With PET-OMat-S (machine-learned potential), we obtain for Ga5AlIn2B2P10 (#8) a volume of 20.0 Å³/atom.
Calculations on Sb substituting for Si (next to 5 Si, 4 V and 1 W) in VW2MoSi8 (P4/mmm) (1 in 32) with rev-vdW-DF2 yield a density of states within about 0.4 eV of the Fermi level of 0.218 states/eV per atom.
With r2SCAN+D3(BJ), we obtain for a freestanding sheet of VS2 (#64) (1 layer) an electron affinity of 5.77 eV.
With rVV10, we obtain for a sheet of HfVSe3Te (Cm) (2 layers) a density of states within about 0.2 eV of the Fermi level of 0.510 states/eV per atom, a spin polarisation near the Fermi level of 71.69 % and a largest spin moment on one atom of 1.389 μB.
Calculations on a neutral Li interstitial in BaSrGa4O8 (P-31m) (42-atom cell, from the pure elements) with HSE06 (remark: doubtful: it includes the strain energy of another functional's geometry) yield a defect formation energy of 1.21 eV.
Calculations on Al5Pd6 (#12) with r2SCAN+SOC yield a density of states within about 0.4 eV of the Fermi level of 0.365 states/eV per atom.
With r²SCAN, we obtain for BiPd4BaP2 (#123) a lattice constant a of 4.177 Å and a lattice constant c of 9.824 Å.
With HSE06, we obtain for an yttrium-for-hafnium substitution in Ta3HfC2 (#164) (1 in 6) a density of states within about 0.4 eV of the Fermi level of 0.378 states/eV per atom.
With PET-MAD-S 1.6 (machine-learned potential), we obtain for a cadmium-for-antimony substitution in a sheet of Cu2Sb2S5 (1 in 8) (remark: doubtful: the cells may differ in a second way, such as a distortion that only some of them made, so their differences needn't come from the stated change) a substitution energy of 0.14 eV.
Calculations on the (010) surface of Mg2ZnO3 (Cmmm) (19.1 Å film) with r2SCAN+rVV10 yield an electron affinity of 2.33 eV.
With r²SCAN, we obtain for Zn2AuMn (#119) a volume of 15.0 Å³/atom.
Calculations on a mercury-for-zinc substitution in Cd3ZnSe4 (#215) (1 in 4) with r²SCAN yield a lattice constant a of 6.054 Å, a mean distance from the doped site to its 4 nearest neighbours of 2.681 Å and a change in volume per atom of 1.612 %.
Calculations on a neutral arsenic vacancy (site 2 of 5) in Ga8P3As5 (#8) (32-atom cell, from the pure elements) with r2SCAN+D3(BJ)-ATM yield a defect formation energy of 3.49 eV.
Calculations on a titanium-for-niobium substitution in Nb2FeBa3O9 (#164) (1 in 6) with HSE06 (remark: doubtful: it includes the strain energy of another functional's geometry) yield a substitution energy of -0.44 eV.
Calculations on the (001) surface of NiZrSi2 (#63) (9.6 Å film) with GGA-PBEsol yield a work function of 4.53 eV.
With r²SCAN, we obtain for Y3ScAl4 (P4/mmm) a density of states within about 0.2 eV of the Fermi level of 0.344 states/eV per atom.